1. hexagonal gallium nitride, Na substituting for Ga (Na_Ga), most stable configuration of each charge state: DD-r²SCAN (remark: not checked against measurements) lowest principal value of the elastic dipole (positive if it expands the crystal) (charge -1, Fermi level at the valence band top) 8.9 eV, middle principal value of the elastic dipole (positive if it expands the crystal) (charge -1, Fermi level at the valence band top) 11.2 eV, highest principal value of the elastic dipole (positive if it expands the crystal) (charge -1, Fermi level at the valence band top) 12.2 eV